Calculations on rhombohedral K$_3$Cu$_2$F$_9$ [R$\bar{3}$c] with HSE06 hybrid DFT yield a theoretical least direct gap of 3.92 eV.
Calculations on monoclinic Sm$_4$EuNi$_3$C [P2$_1$/m] with r2SCAN meta-GGA (remark: 4f moments left out; the magnetic order is undecided) yield a largest atomic moment of 6.74 μB, a magnetisation of 0.00 T, a size of the spin polarisation at Fermi level of 0.00 % and a lead of parallel spins over the best other order of -3 meV per magnetic atom.
Calculations on the (2 1 0) surface of B20 NiSi [P2$_1$3] (non-spin-polarized) with r2SCAN meta-GGA yield a surface energy of 1.0 J/m².
Calculations on tetragonal Fe$_2$Rh$_3$Si [P4/nmm] with r2SCAN meta-GGA yield a bulk modulus of 220 GPa.
Calculations on antiperovskite MgCo$_3$C [Pm$\bar{3}$m] with r2SCAN meta-GGA yield a largest atomic moment of 1.23 μB, a magnetisation of 0.00 T, a size of the spin polarisation at Fermi level of 0.00 % and a lead of parallel spins over the best other order of -52 meV per magnetic atom.
With r2SCAN+U+rVV10, we obtain for tetragonal MgGeTeO$_6$ [P4$_2$nm] an energy of formation of -1.9 eV per atom.
Calculations on orthorhombic Cs$_2$ZnSn [Cmcm] with a search for other structures (r2SCAN, from learned potentials' guesses) yield a height above the crystal of the lowest other structure that a search finds of 7 meV per atom.
Calculations on MnFe3Co3Rh [P4/mbm] with r2SCAN meta-GGA yield a largest atomic moment of 3.54 μB, a magnetisation of 2.27 T, a size of the spin polarisation at Fermi level of 50 % and a lead of parallel spins over the best other order of 150.4 meV per magnetic atom.
Calculations on triclinic LaYCrO$_6$ [P1] with r2SCAN meta-GGA yield a theoretical band gap of 2.3 eV.
With r2SCAN meta-GGA, we obtain for orthorhombic Mn$_4$Ni$_3$Al [Imm2] a bulk modulus of 136 GPa.
Calculations on ZnMoN2 [P63mc] with r2SCAN meta-GGA yield a density of 7.52 g/cm³, an energy above competing phases of 15 meV/atom and a cohesive energy of 4.59 eV/atom.
With r2SCAN meta-GGA, we obtain for the (11$\bar{2}$0) surface of trigonal ZrTi$_3$Cr$_2$Mn$_6$ [P3m1] a surface energy of 1.9 J/m².